Simulation summary

At the r2SCAN level, N_O with added H near the a-HfO2/a-InGaZn4O7 interface (d_int = 6.7 Å (in a-InGaZn4O7, from interface #1)) (remark: one site in one model; includes a wider rearrangement of the stack; not checked against measurements) shows a H dissociation energy to interstitial H 5.8 Å into a-InGaZn4O7, EF at mid-gap of a-InGaZn4O7 of 0.89 eV.